ωB97X-D3(BJ) run on pre-reaction complex of the gas-phase protolysis WO(CH3O)F3 + CH3OH → WO(CH3O)2F2 + HF, total electron spin 0 finished: length of the W–F bond that is cleaved in the reaction = 1.89 Å, bond order (Mayer) of the W–F bond broken on going from reactants to products = 0.93, length of the H–O bond that is cleaved in the reaction = 0.97 Å, bond order (Mayer) of the H–O bond broken on going from reactants to products = 0.94, tungsten–oxygen distance for the bond that the reaction forms = 2.40 Å, Mayer bond order of the new W–O bond made by the reaction = 0.23
ωB97X-D3(BJ) run on gas-phase reaction WO(OH)F3 + H2O → WO(OH)2F2 + HF finished: W–F bond distance (reacting bond, first reactant) = 1.87 Å, first-reactant Mayer bond order for the W–F bond that undergoes reaction = 0.97, W Hirshfeld charge (first reactant) = 0.98 e, bond distance d(H–O) (reactant 2, reacting bond) = 0.96 Å, Mayer bond order of the reacting H-O bond in the second reactant = 1.00